Formula & Space group & Method & Modulus of rigidity (G) [GPa] & E [GPa] & Poisson's ratio σ & Density ρ [g/cm3] & Bulk modulus [GPa] & A_U \\
\hline
Ca2Rh4InGa3 & P-4m2 & r²SCAN & 27.1 & 75.1 & 0.39 & 7.19 & 109 & 0.35 \\
NiPt2Rh & P4/mmm & r²SCAN & 105 & 276 & 0.31 & 16.5 & 242 & 0.54 \\